{"formula": "fluorinated α-phase Al2O3(0001) with 15.3 F per square nanometre", "case": "ligand transfer F* + TiCl4 → Cl* + TiFCl3, which hands Cl to a top Al atom (originally bonded to 3 O and 3 F; already with 2 Cl in place of as many F), 1.37 nm^2 surface supercell", "xc": "rev-vdW-DF2//r2SCAN+rVV10", "remark": "r2SCAN+rVV10 missed its lab check on barriers; a higher saddle may lie on the way; a lower path may exist; a surface atom is also pulled from its site; the saddle may be that of another motion", "intrinsic activation energy (relative to the adsorbed reactant) [eV]": 1.74, "ΔETS (relative to the separated reactants) [eV]": 1.43, "backward barrier from the adsorbed product state [eV]": 0.80}
{"formula": "chlorine-covered germanium (110) surface", "case": "reaction GeCl2(g) + Cl* → GeCl3* (insertion in a surface bond) at a surface Ge atom, periodic surface cell, 1.36 nm²", "xc": "r2SCAN+rVV10", "remark": "not checked against measurements; includes the strain of a crowded layer", "activation barrier from the adsorbed state [eV]": 1.09, "energy of the transition state above the separated reactants [eV]": 0.64, "reverse activation energy [eV]": 0.12, "overall activation energy, largest rise from any state to a later one [eV]": 1.09}
{"formula": "AlN(10-10), with one NH2 on each top Al and one H on each top N", "case": "reaction N-AlMeCl* + NH2 → N-AlMe(NH2)* + Cl (ligand's substitution by a radical; following N-H* + AlMe2Cl → N-AlMeCl* + CH4; the grafted Al is bonded to one N and one NH2 of the surface), 0.93 nm² cell", "xc": "rev-vdW-DF2//r2SCAN+rVV10", "remark": "not checked against measurements", "Ea (from the adsorbed state) [eV]": 0.39, "ΔETS (vs. separated reactants) [eV]": 0.18, "backward activation energy from the adsorbed product complex [eV]": 0.97, "effective activation barrier E_eff (maximum height of any state above any preceding state, desorption included) [eV]": 1.50}
{"formula": "α-cristobalite SiO2(101) surface with 4.9 single silanols/nm²", "case": "etch step (*O)3SiF + H2O(g) → (*O)2SiF(OH) + *OH (H2O breaking the Si-O back bond; biaxially strained by +2%), supercell cross-section 1.70 nm²", "xc": "HSE06-D3(BJ)//r2SCAN+rVV10", "remark": "r2SCAN+rVV10 missed its lab check on barriers; a higher saddle may lie on the way", "energy barrier from the adsorbed reactants to the transition state [eV]": 1.72, "ΔETS vs. isolated reactants [eV]": 1.04, "reverse activation energy [eV]": 0.69}
{"formula": "(100) surface of LiF", "case": "ligand transfer F* + Si(CH3)4 → CH3* + SiF(CH3)3, which hands CH3 to a top Li atom (originally bonded to 5 F), 1.18 nm^2 surface supercell", "xc": "rev-vdW-DF2//r2SCAN+rVV10", "remark": "r2SCAN+rVV10 missed its lab check on barriers; a lower path may exist", "intrinsic activation energy (relative to the adsorbed reactant) [eV]": 2.93, "ΔETS (relative to the separated reactants) [eV]": 2.69, "backward barrier from the adsorbed product state [eV]": 0.03}
{"formula": "(110) surface of MgF2", "case": "ligand transfer F* + SiCl3(CH3) → Cl* + SiFCl2(CH3), which hands Cl to a top Mg atom (originally bonded to 5 F), 1.58 nm^2 surface supercell", "xc": "rev-vdW-DF2//r2SCAN+rVV10", "remark": "r2SCAN+rVV10 missed its lab check on barriers", "intrinsic activation energy (relative to the adsorbed reactant) [eV]": 0.80, "ΔETS (relative to the separated reactants) [eV]": 0.02, "backward barrier from the adsorbed product state [eV]": 0.44}
{"formula": "AlAs(110), otherwise clean", "case": "reaction SiH3* → SiH2* + H* (decomposition of an adsorbed fragment; the group's H moves to a surface Al atom that is two bonds from its site, and its Si atom bonds to a surface As atom that is three or more bonds from its site) at two bonded surface atoms (Al-SiH3 and As-H), slab area 1.36 nm² per cell", "xc": "rev-vdW-DF2//r2SCAN+rVV10", "remark": "r2SCAN+rVV10 missed its lab check on barriers", "Ea [eV]": 0.76, "reverse activation energy [eV]": 0.74}
{"formula": "clean GaSb(110) surface", "case": "reaction Zn(C2H5)2(g) → ZnC2H5* + C2H5* (dissociative adsorption; ZnC2H5 goes to the Sb atom and C2H5 to the Ga atom) at two bonded surface atoms (bare Ga and bare Sb), periodic surface cell, 1.58 nm²", "xc": "ωB97M-V//r2SCAN+rVV10", "remark": "r2SCAN+rVV10 missed its lab check on barriers", "activation barrier from the adsorbed state [eV]": 0.13, "energy of the transition state above the separated reactants [eV]": -0.75, "reverse activation energy [eV]": 0.71, "overall activation energy, largest rise from any state to a later one [eV]": 0.13}
{"formula": "H-covered GaN(000-1)", "case": "reaction SiH2Cl2(g) + H* → SiH2Cl* + HCl(g) (exchange with a surface group; the molecule's Cl atom bonds to the surface group's H atom, and the rest of the molecule stays on the surface) at a surface N atom, H on three top atoms in four, 1.05 nm² cell", "xc": "rev-vdW-DF2//r2SCAN+rVV10", "remark": "not checked against measurements; the products lie above the transition state; the saddle covers only part of the step", "activation barrier from the adsorbed state [eV]": 0.09, "energy of the transition state above the separated reactants [eV]": -1.45, "ΔE‡_overall, largest rise from any state to a subsequent one, desorption step included [eV]": 1.82}
{"formula": "NH2/NH-terminated β-Si3N4(10-10) (4.5 NH2/nm², 4.5 NH/nm²)", "case": "etch step (*N)3Si(NH2) + HCl(g) → (*N)3SiCl + NH3(g) (HCl replacing NH2), supercell cross-section 1.32 nm²", "xc": "HSE06-D3(BJ)//r2SCAN+rVV10 with a CCSD(T) cluster correction", "remark": "r2SCAN+rVV10 missed its lab check on barriers; a higher saddle may lie on the way; a lower path may exist; a proton is already shared or passed in the adsorbed state; the saddle covers only a later part of the step", "energy barrier from the adsorbed reactants to the transition state [eV]": 1.43}
{"formula": "bare InP(110) surface", "case": "etch step (*Cl)(*PCl)InCl2 → the surface without it + InCl3(g) (InCl3 leaving; once the site has reacted with 3 Cl2), 1.47 nm^2 surface supercell", "xc": "ωB97M-V//r2SCAN+rVV10", "remark": "not checked against measurements; a lower path may exist; it's only for a move to another site; the saddle may be that of another motion", "Ea [eV]": 0.76, "backward barrier from the adsorbed product state [eV]": 0.76, "max_(i<j) (Ej − Ei) along the reaction path, including desorption [eV]": 1.65}
{"formula": "a-Si:H with C_H = 10 at.% (simulation cell: H12Si108)", "case": "reaction Si-H + NH3 → Si-NH2 + H2 of one molecule with one Si-H bond, reacting bond 1.5 Å long, chosen for a low transition-state energy, attacked atom Si bonded to H (1.50 Å) and three Si (2.35, 2.36, 2.38 Å), leaving atom H bonded to 1 Si", "xc": "rev-vdW-DF2 on r2SCAN+rVV10 geometries", "remark": "barely checked against measurements; a learned potential made the glass; other bonds change too; probably about 0.2 eV too low, to judge by coupled cluster on molecules; the highest of 2 saddles; includes the molecule's move from another atom, where it may react more easily", "transition-state energy above the molecule's lowest state beside the bond [eV]": 1.88}
{"formula": "Ru(10-10) with 1.1 Cl/nm² on the terrace", "case": "etch step *RuOCl2 + *Cl → RuOCl3(g) (the Ru is an adatom, and takes Cl from the terrace), 0.92 nm^2 surface supercell", "xc": "r2SCAN+rVV10", "remark": "not checked against measurements; r2SCAN+rVV10's magnetism here may be an artefact", "Ea [eV]": 0.57}
{"formula": "clean Si(111)-2×2 with adatoms", "case": "reaction Sb(CH3)3(g) → Sb(CH3)2* + CH3* (dissociative adsorption; Sb(CH3)2 goes to the Si rest atom and CH3 to the Si adatom) at an adatom and the nearest rest atom (bare Si and bare Si), 1.54 nm² cell", "xc": "HSE06-D3(BJ)//r2SCAN+rVV10", "remark": "r2SCAN+rVV10 missed its lab check on barriers; a spin crossing wasn't calculated; the path was followed in a higher electronic state; the surface has already gained unpaired spins", "activation barrier from the adsorbed state [eV]": 1.18}
{"formula": "uncovered Al(111) surface", "case": "reaction W(CO)6 → W(CO)5* + CO* (dissociative adsorption), periodic surface cell, 1.10 nm²", "xc": "r2SCAN+rVV10", "remark": "this method missed its lab check on barriers", "activation barrier from the adsorbed state [eV]": 0.22, "energy of the transition state above the separated reactants [eV]": -0.14, "reverse activation energy [eV]": 0.05, "overall activation energy, largest rise from any state to a later one [eV]": 0.22}
{"formula": "bare 4H-SiC (11-20) slab", "case": "etch step Br2(g) → Br (on 1 C and 1 Si) + Br (on 1 Si) (Br2 breaking its Br-Br bond), 1.07 nm^2 surface supercell", "xc": "HSE06-D3(BJ)//r2SCAN+rVV10", "remark": "not checked against measurements", "intrinsic activation energy (relative to the adsorbed reactant) [eV]": -0.01, "ΔETS (relative to the separated reactants) [eV]": -1.41, "reverse activation energy [eV]": 0.94}